Computed values

1. PbRh3KS2 (space group #166): DFT-r2SCAN ΔH_f -0.45 eV per atom
2. Al3Be5B4 (space group #121): DFT-PBE ΔH_f -0.03 eV per atom